Computed values

We ran PW91 on GeSnO3 (Pm-3m) and found that its lowest q = 0 optical phonon frequency ν_opt (minus sign if imaginary) is -233.7 cm^-1.

We ran SevenNet-l3i5 (machine-learned potential) on Sr2MnAlO6 (P4/mmm) and found that its lowest q = 0 optical phonon frequency ν_opt (minus sign if imaginary) is 109.0 cm^-1.

When CaCu5-type SrCu5 (P6/mmm) (-2% biaxial strain parallel to (0001)) is calculated with GGA-PBEsol, the lowest q = 0 optical phonon frequency ν_opt (minus sign if imaginary) is 83.36 cm^-1.

When SrPd5 (P6/mmm) is calculated with GGA-PBE, the lowest q = 0 optical phonon frequency ν_opt (minus sign if imaginary) is 59.33 cm^-1.